Simulation summary

Crystal & Space group & System & Method & Theoretical E_gap [eV] & expt. \\
\hline
MoSeTe & P6₃mc & - & GW (G0W0@HSE06) & 1.01 & - \\
In₂Ga₂PSb₃(112̄0) slab & R3̄m & 7.9 Å thick film & HSE06 & 0.00 & - \\
AgAu3Hg4Se4 & P-1 & - & PBEsol & 0.24 & - \\
Cd₂Ir₂Al₃Sn & Cm & - & PBEsol & 0.00 & - \\
ZrTaN₃(100) slab & Pnma & 8.6 Å thick film & HSE06 & 1.54 & - \\
Sc₃Ir₂Cu(110) slab & P4/mmm & 8.9 Å thick film & r²SCAN+D3(BJ)+SOC & 0.00 & - \\
ZrF4 & Ccce & - & r²SCAN+D3(BJ)-ATM & 6.28 & - \\
TaIr & - & (101)-oriented slab, ~11 Å thick ({210} of the parent cubic lattice) & r2SCAN & 0.00 & - \\
Al₄AsSb₃(112̄0) slab & P3m1 & 6.4 Å thick film & HSEsol & 1.17 & - \\
Ba₂SrV₂O₈ & R3̄m & - & WC & 3.75 & - \\
Co2Ge3O8 & C2/m & (100) surface, 14.3 Å film & HSE12s & 4.33 & - \\
ZrGaSe & P4/nmm & - & LDA & 0.00 & - \\
Zr4FeCu3 & P4/mmm & (110) surface, 11.3 Å film & HSE06 & 0.00 & - \\
BaCaCoN₂ & C2/m & - & PBEsol & 0.00 & - \\
Ti2Rh & Cmcm & (001) surface, 6.5 Å film & r²SCAN+D3(BJ)-ATM & 0.00 & bulk Ti2Rh (phase not stated): band gap = 0 eV (a metal, no gap) \\
La₃CoBi(100) slab & I4/mcm & 3.7 Å thick film & HSE06 & 0.00 & - \\